Computed values

At the HSE06 (relaxed in HSE06) + transition-state theory with r²SCAN prefactors level, interstitial O in loosely packed, low-density amorphous InGaZnO4 (5.24 g/cm³) (mean over sites) (remark: a learned potential made the glass; not checked against measurements; it may sooner change its charge at most sites; a lower hop is often missed) shows a log10 of the lowest-barrier hop's rate per second (charge 0, the O-O bond passes to another pair of O, at 100 °C) of -6.3, a log10 of the lowest-barrier hop's rate per second (charge 0, the O-O bond passes to another pair of O, at 250 °C) of -0.8 and a log10 of the lowest-barrier hop's rate per second (charge 0, the O-O bond passes to another pair of O, at 400 °C) of 2.3.